Calculated properties

GeBiSb3S7 (P3m1, no. 156) by PBE → calculated bandgap 0.53 eV